- wurtzite gallium(III) nitride, manganese on the gallium site, charge +1, spin 3/2, about Cs symmetry, nucleus: Mn with 4 N at 1.87 to 1.91 Å, part of the defect and with the most spin: HSE (remark: transition-metal guests' couplings missed their lab check; the orbital term is left out, and may be large) ⁵⁵Mn principal hyperfine coupling constant of smallest magnitude -49.5 MHz, principal value of A(⁵⁵Mn) with the second-largest magnitude -67.3 MHz, strongest principal component of the manganese-55 hyperfine interaction -142 MHz, ⁵⁵Mn A_iso (core-polarisation contribution) -255 MHz